DFT results

formula	symmetry	case	method	result
ordered Mg0.75Zn0.25O	R-3m, No. 166	+1% [0001] uniaxial strain	SevenNet-0 (machine-learned potential)	E_strain 0.747 meV/atom; uniaxial tensile stress (negative in compression) 2.439 GPa
MgZn2O3	P-3m1, No. 164	-	GGA-PBEsol	energy measured from that of the C2/m ordering with an unlike-pair fraction of 50% 3.332 meV/atom
KInOSe	Pmm2, No. 25	+2.4% [100] uniaxial strain	PBE+D3	average DOS within approximately ±0.2 eV of the Fermi level 0.112 states/eV per atom
InGa	C2/m	-	GGA-PBEsol	average DOS within approximately ±0.2 eV of the Fermi level 0.408 states/eV per atom; Fermi-surface average of vF 13.89 10⁵ m/s